First-principles data

crystal  case  functional  remark  net s spin on the atom (in its PAW sphere) [electrons]  net p spin on the atom (in its PAW sphere) [electrons]  net d spin on the atom (in its PAW sphere) [electrons]
amorphous In-Ga-Zn oxide (In:Ga:Zn = 1:3:6)  In atom (neighbours O at 2.07, 2.10, 2.15, 2.19 and 2.31 Å; nearest metal Ga at 3.18 Å; 5.01 Å from the defect) at an O vacancy (charge +1; the missing O was bonded to 1 Ga and 3 Zn; nearest metals Ga at 1.8 Å, Zn at 1.9 Å, Zn at 2.3 Å, Zn at 2.7 Å and Zn at 3.0 Å)  LAK on r2SCAN geometries  a learned potential made the glass; this form is never the stable one in HSE06  0.002  0.001  0.001